WCoGe2Si2 (P4/mmm), neutral vacancy on the Ge sublattice, 24-atom cell; DFT (r2SCAN); average DOS within approximately ±0.4 eV of the Fermi level: 0.275 states/eV per atom
Ti2Ni4CdGa (P4/mmm); DFT-PBEsol; average DOS within approximately ±0.4 eV of the Fermi level: 0.976 states/eV per atom
HfTiS2Se2 (Pm), neutral Se-on-S antisite (next to 2 Hf and 1 Ti), 24-atom cell; r2SCAN+D3(BJ); average DOS within approximately ±0.4 eV of the Fermi level: 0.121 states/eV per atom
tetragonal ZnV2O4, Ni at the vanadium position, 1 in 8; DFT (r2SCAN) (remark: not the ground state); average DOS within approximately ±0.4 eV of the Fermi level: 0.294 states/eV per atom; spin polarization around the Fermi energy: 99.91 %; total magnetization of the cell: 15 Bohr magnetons; maximum local spin moment: 1.668 Bohr magnetons
Pt2NiSi4 (R-3m); r2SCAN+SOC; average DOS within approximately ±0.4 eV of the Fermi level: 0.327 states/eV per atom
Ni6CuAl5 (Immm); hybrid DFT (HSE06); average DOS within approximately ±0.4 eV of the Fermi level: 0.353 states/eV per atom
SrAuP (I-4m2), neutral vacancy on the P sublattice, 30-atom cell; r2SCAN+D3(BJ)-ATM; average DOS within approximately ±0.4 eV of the Fermi level: 0.214 states/eV per atom
Ti2AlC MAX phase (P6_3/mmc), Sn at the Al position, 25% Sn; hybrid DFT (HSE06); average DOS within approximately ±0.4 eV of the Fermi level: 0.272 states/eV per atom
kotulskite (PdTe), Br at the Te position, 1 in 24; MS0 (remark: doubtful); average DOS within approximately ±0.4 eV of the Fermi level: 0.436 states/eV per atom
Sr2Cu2Zn (C2/m), Au at the Cu position, 1 in 14; AM05; average DOS within approximately ±0.4 eV of the Fermi level: 0.541 states/eV per atom
TaWS3Se (P1), Cl substituting for Se (next to 2 Ta and 1 W), 1 in 4; HISS; average DOS within approximately ±0.4 eV of the Fermi level: 0.244 states/eV per atom
Ta3NbCo8 (P-4m2), neutral vacancy on the Ta sublattice (next to 12 Co and 4 Ta), 24-atom cell; DFT (r2SCAN); average DOS within approximately ±0.4 eV of the Fermi level: 1.046 states/eV per atom; spin polarization around the Fermi energy: -13.85 %; total magnetization of the cell: 23.79 Bohr magnetons; maximum local spin moment: 1.600 Bohr magnetons
Cu3SbSe4 (I-42m), Pb substituting for Cu (site 2 of 2), 8.33% Pb; r2SCAN+rVV10; average DOS within approximately ±0.4 eV of the Fermi level: 0.395 states/eV per atom
In4BSb5 (Cm), neutral O interstitial, 30-atom cell; DFT (r2SCAN); average DOS within approximately ±0.4 eV of the Fermi level: 0.019 states/eV per atom
Au12CuIn3 (Amm2), neutral vacancy on the In sublattice (site 2 of 2), 32-atom cell; vdW-DF3-opt1; average DOS within approximately ±0.4 eV of the Fermi level: 0.321 states/eV per atom
Cs2KTiF6 (Fm-3m), neutral Cu in an interstitial position, 30-atom cell; SOGGA11; average DOS within approximately ±0.4 eV of the Fermi level: 0.358 states/eV per atom; spin polarization around the Fermi energy: 80.99 %; total magnetization of the cell: 2.001 Bohr magnetons; maximum local spin moment: 0.751 Bohr magnetons